## c-boron monophosphide, interstitial sodium, atoms exchanged with reservoirs of the pure elements
hybrid DFT (HSE06) results
remark: a lower state may be missing; not checked against measurements
formation energy with Fermi level in mid gap: 5.37 eV
most stable charge with Fermi level in mid gap: 1 e
formation energy with Fermi level at valence band top (charge +1): 4.39 eV

## ordered In0.125Al0.875N in Cm, aluminum-site gallium, ordered-alloy cell, site 2a, N coordination number 4, mean distance to these N atoms 1.91 Å, with elemental reference states as the atomic chemical potentials
hybrid DFT (HSE06) results
remark: not checked against measurements
formation energy with Fermi level in mid gap: 1.83 eV
most stable charge with Fermi level in mid gap: 0.00 e
formation energy with Fermi level at valence band top (charge 0): 1.83 eV

## beta-Si3N4 in P63/m, interstitial B, with the pure elements as reservoirs
r2SCAN with HSE06 band edges results
remark: a lower state may be missing; the guest may have taken a host atom's site; not checked against measurements
formation energy with Fermi level in mid gap: 5.33 eV
most stable charge with Fermi level in mid gap: 1 e

## 3C-carborundum, interstitial arsenic, atoms exchanged with reservoirs of the pure elements
rev-vdW-DF2 with HSE06 band edges results
remark: a lower state may be missing; the guest may have taken a host atom's site; not checked against measurements
formation energy with Fermi level in mid gap: 8.72 eV
most stable charge with Fermi level in mid gap: 2 e

## rutile titania in P42/mnm, titanium-site zirconium, atoms exchanged with reservoirs of the pure elements
hybrid DFT (HSE06) results
remark: a hybrid suits this metal reservoir poorly; not checked against measurements
formation energy with Fermi level in mid gap: -0.80 eV
most stable charge with Fermi level in mid gap: 0.00 e
formation energy with Fermi level at valence band top (charge 0): -0.80 eV

## zinc-blende gallium(III) phosphide in F-43m, phosphorus-site silicon, atoms exchanged with reservoirs of the pure elements
r2SCAN with HSE06 band edges results
remark: not checked against measurements
formation energy with Fermi level in mid gap: 1.45 eV
most stable charge with Fermi level in mid gap: -1 e

## zirconium oxide in Pca21, interstitial silicon, atoms exchanged with reservoirs of the pure elements
r2SCAN with HSE06 band edges results
remark: a lower state may be missing; an unsure finite-size correction; not checked against measurements
formation energy with Fermi level in mid gap: 0.65 eV
most stable charge with Fermi level in mid gap: 4 e

## B4 zinc(II) oxide, zinc-site titanium, atoms exchanged with reservoirs of the pure elements
hybrid DFT (HSE06) results
remark: a hybrid suits this metal reservoir poorly; not checked against measurements
formation energy with Fermi level in mid gap: -5.26 eV
most stable charge with Fermi level in mid gap: 2 e
formation energy with Fermi level at valence band top (charge +2): -7.80 eV

## B-niobia, niobium-site zirconium, atoms exchanged with reservoirs of the pure elements
rev-vdW-DF2 with HSE06 band edges results
remark: not checked against measurements
formation energy with Fermi level in mid gap: -0.60 eV
most stable charge with Fermi level in mid gap: -1 e

## rhombohedral barium titanium oxide, barium-site aluminum, atoms exchanged with reservoirs of the pure elements
hybrid DFT (HSE06) results
remark: not checked against measurements
formation energy with Fermi level in mid gap: 1.79 eV
most stable charge with Fermi level in mid gap: 1 e
formation energy with Fermi level at valence band top (charge +1): -0.35 eV

## zinc-blende Ge0.5Si0.5 in F-43m, interstitial oxygen, atoms exchanged with reservoirs of the pure elements
r2SCAN with HSE06 band edges results
remark: a lower state may be missing; not checked against measurements
formation energy with Fermi level in mid gap: -1.98 eV
most stable charge with Fermi level in mid gap: 0.00 e

## alpha-germanium monotelluride, germanium-site tantalum, under the most favourable growth conditions for the dopant, Δμ_Ta = -1.33 eV and Δμ_Ge = 0 eV relative to the elemental phases
r2SCAN+rVV10 with HSE06 band edges results
remark: not checked against measurements
formation energy with Fermi level in mid gap: 2.43 eV